{"formula": "Pt4Si3Ge", "sg": "Pm", "case": "Bi substituting for Si (site 3 of 3), under -3% of biaxial strain in the (001) plane (on the ordered crystal's own axes), 8.33% Bi", "xc": "PBE", "DOS near E_F (about ±0.4 eV) [states/eV per atom]": 0.330}
{"formula": "ferrous chloride", "sg": "P4_2/mnm", "case": "(100) facet, t_film = 11.9 Å", "xc": "PBE", "remark": "not the ground state", "average nearest-neighbor distance ⟨d_NN⟩ [Å]": 2.374, "distance between the top and bottom atomic planes of the slab [Å]": 11.96, "shortest interatomic distance [Å]": 2.371}
{"formula": "Cd5In3", "sg": "P3m1", "case": "Mg substituting for Cd (site 4 of 5), 20% Mg", "xc": "PBEsol", "cell parameter a [Å]": 3.208, "lattice parameter c [Å]": 20.45, "mean dopant-site bond length (CN = 12) [Å]": 3.109, "lattice volume change on a per-atom basis [%]": 0.421}
{"formula": "ordered Hf0.25Ti0.75N", "sg": "Pm-3m", "case": "neutral interstitial O atom, cell size N_atoms = 32", "xc": "PBEsol", "DOS near E_F (about ±0.4 eV) [states/eV per atom]": 0.400}
{"formula": "ordered AlP0.4As0.6", "sg": "Cm", "case": "Te on the As site (site 3 of 3), sublattice concentration 1/9", "xc": "LAK", "remark": "doubtful: it includes the strain energy of another functional's geometry", "substitution energy [eV]": 2.0}
{"formula": "ordered AlP0.5Sb0.5", "sg": "P3m1", "case": "(11-20) facet, t_film = 6.1 Å", "xc": "PBEsol", "CBM depth below vacuum [eV]": 4.6}
{"formula": "SiO2", "sg": "P1", "case": "Ga substituting for Si (site 4 of 4), 1 in 8", "xc": "PBE", "calculated largest spacing between adjacent energy levels near the Fermi level [eV]": 5.158, "calculated energy gap between occupied and unoccupied states [eV]": 0.000, "experimental value": "undoped SiO2 (phase not stated): band gap 9.0 eV (300 K)"}
{"formula": "δ′-NbN", "sg": "P63/mmc", "case": "neutral N vacancy, 36-atom cell", "xc": "PBEsol", "DOS near E_F (about ±0.4 eV) [states/eV per atom]": 0.296}
{"formula": "ordered TiSi0.5Ge0.5", "sg": "C2/m", "case": "(010) facet, t_film = 5.5 Å", "xc": "r²SCAN", "remark": "doubtful: it includes the strain energy of another functional's geometry", "surface energy [J/m2]": 1.7}
{"formula": "TaNbC2", "sg": "R-3m", "case": "(11-20) surface, 9.4 Å film", "xc": "PBE", "DOS near E_F (about ±0.2 eV) [states/eV per atom]": 0.364}
{"formula": "SnCd2Se2Te", "sg": "P-3m1", "case": "(11-20) facet, t_film = 8.3 Å", "xc": "PBEsol", "surface energy [J/m2]": 0.4}
{"formula": "Si2CGe", "sg": "P3m1", "case": "(11-20) facet, t_film = 6.9 Å", "xc": "PBE", "surface energy [J/m2]": 0.3}
{"formula": "cadmium chromium sulfide", "sg": "I4_1/amd", "case": "Cu on the Cd site, sublattice concentration 1/4", "xc": "BLYP", "remark": "doubtful: it includes the strain energy of another functional's geometry", "substitution energy [eV]": 1.2}
{"formula": "GaAl2N3", "sg": "P3m1", "case": "S on the N site (site 5 of 6), sublattice concentration 1/24", "xc": "TASK", "cell spin magnetic moment [μ_B]": 1, "largest local magnetic moment (spin contribution) [μ_B]": 0.068}
{"formula": "BiSb5Se9", "case": "nanosheet", "xc": "PBE+D3(BJ)", "ionization potential [eV]": 5.4}
{"formula": "In9Al2GaTe3Se9", "sg": "P31m", "xc": "PBE+D3(BJ)", "remark": "doubtful: the gap is so narrow that the bands may be inverted", "m_e* [m0]": 0.06}